* decomposition of surface-bound MoO2I2 to surface-bound MoOI2 and O on Mo(110) with 14.3 coadsorbed Zn atoms per nm², 1.12 nm² cell: harmonic transition-state theory on rev-vdW-DF2 (remark: this method missed its lab check on clean surfaces' barriers; DFT didn't follow the whole path; may be too fast, as any rise to the separated fragments isn't counted) log10 of the reaction probability per collision from the gas (300 °C) -2.2
* HCOOH(ads) → CHOH(ads) + O(ads) on Rh(111) at a PF3 precoverage of 3.0 nm⁻², 1.01 nm² cell: harmonic transition-state theory on r2SCAN+rVV10//rev-vdW-DF2 (remark: the same calculation in rev-vdW-DF2 missed its lab check on clean surfaces' barriers; the barrier may be too high, as the path starts above the reactants' lowest state; any barrier to entering the layer is left out; the slab's lower magnetic state isn't used) log10 of the reaction probability per collision from the gas (300 °C, if the layer doesn't block it) -4.7
* CH3CH(CH3)OH* → CH3CH(CH3)O* + H* on Ir(111) precovered with 1.9 hfac nm⁻², 1.61 nm² cell, hfac: hexafluoroacetylacetonate: harmonic transition-state theory on rev-vdW-DF2 (remark: this method missed its lab check on clean surfaces' barriers; any barrier to entering the layer is left out; may be too fast, as any rise to the separated fragments isn't counted) log10 of the reaction probability per collision from the gas (300 °C, if the layer doesn't block it) -2.4
* step NH3* → NH2* + H* on DMPD-precovered Ru(10-15) (1.2 DMPD/nm²), 1.69 nm² cell, dmpd: 2,4-dimethylpentadienyl: harmonic transition-state theory on r2SCAN+rVV10//rev-vdW-DF2 (remark: the same calculation in rev-vdW-DF2 missed its lab check on clean surfaces' barriers; any barrier to entering the layer is left out) log10 of the reaction probability per collision from the gas (300 °C, if the layer doesn't block it) 0.0